Simulation summary

[harmonic transition-state theory on optB88-vdW//rev-vdW-DF2] elementary step cyclo[CCH₂CHCHCCH₂CHCH]* + O* -> cyclo[CCH₂CHCHCCHCHCH]* + OH* on the Rh(100) surface (remark: the same calculation in rev-vdW-DF2 missed its lab check on barriers; a lower path, on which other bonds change too, may exist): log10 of the forward rate constant in s⁻¹ at 200 °C, per site at unit coverages = 2.7, log10 of the forward rate constant in s⁻¹ at 300 °C, per site at unit coverages = 4.4, log10 of the forward rate constant in s⁻¹ at 400 °C, per site at unit coverages = 5.7, log10 of the backward rate constant in site⁻¹ s⁻¹ at 300 °C and unit coverages = 3.5
[HSE06//r2SCAN+rVV10] bare Si(111), with adatoms and rest atoms (2×2), 1.53 nm² cell: E_VBM − E_vac for the upper half of the slab = -5.21 eV, LUMO level of the upper half of the slab relative to vacuum = -4.15 eV
[RPBE on rescaled r2SCAN geometries] Al₃Ti (I4/mmm, tetragonal), V_Al–Ar complex, lowest-energy Al site (remark: not checked against measurements; the lowest interstitial has a host atom off its site, which may take a high barrier to reach; in the undisturbed crystal it would dissolve less, bind to vacancies much more strongly and perhaps move faster): log₁₀(N_vac/N_host) for a trapped Ar fraction of 0.5 at T = 100 °C = -58.2, log₁₀(N_vac/N_host) for a trapped Ar fraction of 0.5 at T = 400 °C = -32.2, log₁₀(N_vac/N_host) for a trapped Ar fraction of 0.5 at T = 800 °C = -20.2
[GGA-PBEsol] single Mo adatom at a close-packed step on Mo(110) with Co in every other edge site (remark: the same calculation in r2SCAN+rVV10 missed its lab check on barriers; the added element's arrangement is assumed): step-edge crossing barrier for a downward hop, referenced to the adatom at the upper edge = 0.745 eV, Schwoebel barrier for hopping over the step edge (descent saddle less terrace saddle) = 0.450 eV
[rev-vdW-DF2//r2SCAN+rVV10] non-crystalline HfF₄, reaction Hf* + 4 F* + 3 H(Me2amd)(g) → Hf vacancy + HfF(Me2amd)3(g) + 3 HF(g) (Me2amd = N,N'-dimethylacetamidinate) at a top Hf atom (originally bonded to 6 F), 1.39 nm^2 surface supercell (remark: r2SCAN+rVV10 missed its lab check on which materials etch; one site of one small amorphous model): energy of the overall reaction per atom removed = 3.54 eV
[optB88-vdW//rev-vdW-DF2] reaction Ru(Me-amd)2(CO)2* → Ru(Me-amd)2(CO)* + CO* on Ru(0001) precovered with 5.7 CO per nm², 1.59 nm² cell, Me-amd: N,N'-dimethylacetamidinate (remark: the same calculation in rev-vdW-DF2 missed its lab check on clean surfaces' barriers): activation energy (E_a) relative to the adsorbed reactant state = 0.39 eV, energy of the activated complex relative to the reactant in the gas phase = -3.90 eV
[PBEsol on r2SCAN geometries] C₂SiTi₃ (P6₃/mmc, hexagonal), vacancy-mediated migration of Sn, replacing silicon, with a silicon-site vacancy as its partner (remark: not checked against measurements; activation energies built on it missed their lab check): in-plane migration barrier, (001) plane = 0.89 eV, maximum saddle-point energy of the dopant-moving jumps, with the lowest dopant–vacancy pair as zero = 0.89 eV
[LAK on r2SCAN geometries] amorphous indium gallium oxide with an atomic In:Ga ratio of 3:1, In atom (bonded to 6 O at 2.05 to 2.34 Å), defect-free quenched configuration #5 (remark: such values missed their lab check, which had only other elements; a learned potential made the glass): ¹¹⁵In NMR quadrupolar coupling parameter C_Q = -139 MHz
[r²SCAN] Co (Fm3̄m, cubic), substitutional-interstitial Cu-O pair (Cu on the Co site), supercell of 108 sites, pair distance 3.95 Å, 1 shared host neighbour, O with 6 neighbouring Co: change in total relaxation volume on association of the two defects = 0.2 Å3, greatest distance moved by a host atom = 0.17 Å, Cu Bader charge = -0.15 e, minimum Cu-Co distance = 2.42 Å, distance of the copper atom from its nominal lattice position = 0.03 Å, O Bader charge = -1.16 e
[binary-encounter-Bethe (BEB) theory on G0W0 levels//ωB97X-D3(BJ)] gaseous Mo(Me-amd)2, name: bis(N,N'-dimethylacetamidinato)molybdenum (remark: not checked against measurements): total electron-impact ionization cross section at 50 eV = 39.1 Å², total electron-impact ionization cross section at 70 eV = 40.8 Å², total electron-impact ionization cross section at 100 eV = 39.4 Å², total electron-impact ionization cross section at 200 eV = 31.0 Å², total electron-impact ionization cross section at 500 eV = 18.1 Å², total electron-impact ionization cross section at 1000 eV = 11.0 Å²
[harmonic transition-state theory on r2SCAN+rVV10//rev-vdW-DF2] cleavage of cyclo[C(CH₃)CH₂CH₂CH₂CH]* to cyclo[C(CH₃)CH₂CH₂CHCH]* + H* on HfSi(210), Si termination, with axis lengths b < c < a (remark: the same calculation in rev-vdW-DF2 missed its lab check on barriers): log10 of the forward rate coefficient in s⁻¹ at 200 °C = 4.4, log10 of the forward rate coefficient in s⁻¹ at 300 °C = 5.9, log10 of the forward rate coefficient in s⁻¹ at 400 °C = 7.0, log10 of the backward rate constant in site⁻¹ s⁻¹ at 300 °C and unit coverages = 9.4, base-10 logarithm of the reactive sticking coefficient at 300 °C = -2.8
[binary-encounter-Bethe (BEB) theory on G0W0 levels//ωB97X-D3(BJ)] gaseous BCl2(dmae), name: dichloro(2-dimethylaminoethoxy)borane (remark: not checked against measurements): total electron-impact ionization cross section at 12 eV = 0.723 Å², total electron-impact ionization cross section at 15 eV = 3.02 Å², total electron-impact ionization cross section at 20 eV = 8.07 Å², total electron-impact ionization cross section at 30 eV = 15.7 Å², total electron-impact ionization cross section at 50 eV = 22.2 Å², total electron-impact ionization cross section at 70 eV = 23.6 Å²
[r2SCAN-D4/SMD//B3LYP-D4] Si–Si bond cleavage by aqueous NH₂O⁻ at the (111)-like SiF-Si corner site of the H-terminated Si10 cage cluster, plus 3 explicit H2O, etchant conc. 1 M, proceeding associatively (remark: this method missed its lab check): relative Gibbs energy of the post-reaction complex (25 °C, separated reactants as zero) = -97.3 kJ/mol
[PBEsol at r2SCAN's lattice] cubic O₃Y₂ (Ia3̄, cubic), Si-vacancy pair (Si_Y–V_O), charge +3, C1 symmetry, local vibrational mode: the 2nd highest of 4 (remark: its lab check passed, but had no case like this): harmonic vibrational frequency = 774 cm-1
[rev-vdW-DF2] the reaction Al(CH3CH(CH2)CH3)Cl2* → AlCl2* + CH3CH(CH2)CH3* on Al-terminated Ni2Al3(10-11) (remark: this method puts whole depositions too far uphill): reaction energy E_rxn, non-interacting separate adsorbates = 0.27 eV
[CCSD(T)//ωB97X-D3(BJ)] gas-phase dissociative ionization e⁻ + ScCl2(OiPr) → ScCl(OiPr) + Cl⁺ + 2 e⁻ (remark: not checked against measurements): minimum energy thermochemically required for the reaction at 0 K = 18.22 eV
[GGA-PBEsol] Ca and Hf co-doped wurtzite AlN (16.7% and 16.7% of cation sites, respectively), film orientation (0001), biaxial strain -3%, one Al₃₂Ca₈Hf₈N₄₈ SQS, switching path: uniform, via layered hexagonal (remark: not checked against measurements; the saddle didn't fully converge; the band's highest image may be no saddle): transition-state energy for polarization switching, relative to the initial polar state = 439.5 meV per formula unit
[harmonic transition-state theory on RPBE//rev-vdW-DF2] the reaction CCHCH2CHCCHCHCO* → CHCHCCHCH2CHC* + CO* on Pt(111): log10 of the forward rate coefficient in s⁻¹ at 200 °C = 6.9, log10 of the forward rate coefficient in s⁻¹ at 300 °C = 8.1, log10 of the forward rate coefficient in s⁻¹ at 400 °C = 9.0, log10 of the backward rate constant in site⁻¹ s⁻¹ at 300 °C and unit coverages = 2.0
[r²SCAN] amorphous multicomponent oxide with In, Ga and Zn cations in a mole ratio of 10:1:1, In atom (bonded to 5 O; 3.58 Å from the defect) at an O vacancy holding one H (charge +1; as H on metal; the missing O was bonded to 2 Ga and 1 Zn; nearest metals Ga at 1.8 Å, Zn at 1.9 Å, Ga at 2.8 Å, Ga at 3.2 Å and In at 3.5 Å) (remark: such values missed their lab check, which had only other elements; a learned potential made the glass): ¹¹⁵In NMR quadrupolar coupling parameter C_Q = -320 MHz, quadrupolar asymmetry parameter η_Q = 0.15
[r²SCAN] CoSi (P2₁3, cubic), suspended (111)-oriented film, 0.76 nm in thickness,, asymmetric 12-layer slab, Co-terminated top cut 0.71 Å above the underlying Si layer, ordered H adlayer of 3 atoms nm⁻² on top, 300 K, transport direction [12̄1] (remark: not checked against measurements; magnetic here, unlike the bulk, perhaps spuriously; functionals differ widely on its moments; very sensitive to the Fermi level): Sharvin conductance per unit width = 0.618 G₀/nm, ballistic conductance per unit cross-sectional area = 0.0631 ×10¹⁵ S/m², per-area ballistic conductance ratio (G/A)/(G/A)_bulk = 0.949, conductivity ratio σ/σ_bulk assuming equal, constant relaxation times = 1.05, ratio of majority-spin to total ballistic conductance = 99 %, G_bal/G_bal,clean along the same crystal direction = 0.348
[r2SCAN+rVV10] a shorted capacitor of polar (Pca21) Hf0.5Zr0.5O2 (001) between Ti-ended TiN(111) electrodes, 8 cation planes thick, ordered alloy, rock-salt TiN strained to fit the film, abrupt single-domain model, polarization counted from cubic fluorite, with W in place of all the outermost cations and 1 O added for each outermost cation at its top interface, polarized away from the top interface, planes counted from the interface that the polarization points away from (remark: not checked against measurements; the film became distorted at an interface): electronic density of states D(E_F) in cation layer 1 = 1.1 per eV per cation, electronic density of states D(E_F) in cation layer 2 = 0.034 per eV per cation, electronic density of states D(E_F) in cation layer 3 = 0.0021 per eV per cation, electronic density of states D(E_F) in cation layer 4 = 0.00014 per eV per cation, electronic density of states D(E_F) in cation layer 5 = 0.00031 per eV per cation, electronic density of states D(E_F) in cation layer 6 = 0.0057 per eV per cation
[HSE06 on r2SCAN geometries] amorphous indium zinc oxide with an atomic In:Zn ratio of 1:5, Zn atom (bonded to 4 O; 3.83 Å from the defect) at an O vacancy (charge 0; the missing O was bonded to 4 Zn; nearest metals Zn at 1.6 Å, Zn at 1.8 Å, Zn at 1.8 Å, Zn at 2.2 Å and Zn at 2.7 Å) (remark: such values missed their lab check; a learned potential made the glass; it may ionize in a larger cell): C_Q (e²qQ/h) of ⁶⁷Zn = 16.4 MHz
[harmonic transition-state theory on r2SCAN+rVV10//rev-vdW-DF2] the reaction Rh(CH2CHCH2)(CO)2* → Rh(CO)2* + CH2CHCH2* on Si-terminated MnP-type RhSi(011) (axes b < a < c) precovered with 7.6 Cl per nm², 1.58 nm² cell (remark: the same calculation in rev-vdW-DF2 missed its lab check on clean surfaces' barriers; the layer rearranges into a higher form than its reference, and a lower one may exist; the barrier may be too high, as the path starts above the reactants' lowest state; may be too fast, as any rise to the separated fragments isn't counted): log10 of the forward rate coefficient in s⁻¹ at 200 °C = 6.4, log10 of the forward rate coefficient in s⁻¹ at 300 °C = 7.7, log10 of the forward rate coefficient in s⁻¹ at 400 °C = 8.7
[HISS + one-dimensional multiphonon theory with HSE06 coupling] beta-N₄Si₃, C-on-Si substitution (C_Si), total magnetic moment 1 μB for q = -1 and 0 μB for q = -2 (remark: one charge is never the lowest (negative U); from an extrapolated curve; other routes probably dominate; such values missed their lab check badly, and real capture can be far faster): direct non-radiative multiphonon capture cross-section for holes at 300 K, defect initially in charge state -2 = 4.9e-20 cm²
[DD-PBE0 on HSE06 geometries] B4 OZn, Ag-Li pair (Ag_Zn–Liᵢ), charge +1, spin 1/2, about Cs symmetry, nucleus: Zn with 4 O at 1.95 to 1.99 Å, 2.97 Å from the atom with the most spin, mean of 2 alike (remark: the isotropic part lacks core polarization): ⁶⁷Zn Fermi contact parameter a = -6.70 MHz, ⁶⁷Zn anisotropic hyperfine constant b (A∥ = a + 2b) = -0.84 MHz
[r2SCAN+rVV10] bare In₀.₅Ga₀.₅As(110) slab, etch step *GaBr2 + HBr(g) → *GaBr2-Br + H (on 1 As), where Br is shared with In (HBr splitting its H-Br bond; once the site has reacted with 2 HBr), supercell cross-section 1.46 nm² (remark: its k-points omit Γ, so the gap may be too wide; the alloy is an ordered stand-in): slab HOMO energy vs. vacuum before the reaction step = -5.67 eV, vacuum-referenced lowest unoccupied eigenvalue of the slab prior to the step = -4.07 eV
[PBEsol on r2SCAN geometries] WC (P-6m2), Pt migration by the vacancy mechanism, on C's site, paired with a vacancy of C (remark: not checked against measurements; an upper bound; activation energies built on it missed their lab check): in-plane migration barrier, (001) plane = 3.95 eV, upper-bound activation energy for migration in three dimensions = 5.03 eV, maximum saddle-point energy of the dopant-moving jumps, with the lowest dopant–vacancy pair as zero = 1.79 eV
[binary-encounter-Bethe (BEB) theory on Hartree-Fock orbitals with an ωB97M-V threshold] gaseous GeO(OH), name: hydroxooxogermanium (remark: this method missed its lab check; its ionization threshold is unsure): maximum total EI cross section = 5.79 Å²
[r2SCAN+rVV10] fivefold site on the (011̄2) surface of GaF₃, reaction Ga* + F* + HBr(g) → GaBr* + HF(g) at a top Ga atom (originally bonded to 5 F), 2.01 nm^2 surface supercell (remark: not checked against measurements; a state may be metastable): reaction energy for uptake of the ligand = -0.24 eV
[LAK on r2SCAN geometries] amorphous In₂O₃ (a-In₂O₃), In atom (bonded to 6 O at 2.06 to 2.47 Å), defect-free quenched configuration #5 (remark: such values missed their lab check, which had only other elements; a learned potential made the glass): ¹¹⁵In NMR quadrupolar coupling parameter C_Q = 268 MHz
[LAK on r2SCAN geometries] amorphous multicomponent oxide with In, Ga and Zn cations in a mole ratio of 1:1:4, O atom (bonded to 3 In; 3.96 Å from the defect) at interstitial H (charge -1; as H on metal; nearest metals Zn at 1.7 Å, In at 2.0 Å, Zn at 2.8 Å, In at 3.3 Å and Zn at 3.4 Å) (remark: such values missed their lab check; a learned potential made the glass; usually not the lowest form at this charge): oxygen-17 quadrupolar coupling C_Q = 3.57 MHz
[rev-vdW-DF2] Sb substituted for one Si atom 0.6 Å below the Si-terminated hexagonal MoSi₂(101̄1) surface: height of the antimony atom over the uppermost atoms of the pristine surface = 0.01 Å, deviation of the antimony atom from the regular lattice position = 0.59 Å, nearest-neighbor Sb–Si distance = 2.75 Å, nearest-neighbor Sb–Mo distance = 2.83 Å, net Bader charge of Sb = 0.03 e, maximum atomic displacement d_max in the host = 0.09 Å